Computed values

Compound	System	Method	d(Cl–Li) of the new bond in the product [Å]
(100)-oriented LiF surface	ligand transfer F* + SiH2Cl2 → Cl* + SiH2FCl, which hands Cl to a top Li atom (originally bonded to 5 F), 1.18 nm² slab cell	r²SCAN+rVV10	2.37